{"formula": "Cu₂GeTe₃", "sg": "Cc, #9", "case": "Bi replacing Ge, substituted fraction x = 1/6", "xc": "DFT-r2SCAN", "average DOS within approximately ±0.4 eV of the Fermi level [states/eV per atom]": 0.275}